V-Cu-Zn compound VCu6Zn5 in Cmmm / DFT-r2SCAN / mean Bader charge (V) 0.97 e / mean Bader charge (Cu) -0.28 e / mean Bader charge (Zn) 0.14 e
La-Cu-Al compound La4CuAl in P2_1/m / DFT-r2SCAN / permittivity at 633 nm (ε1) -11 / permittivity at 633 nm (ε2) 24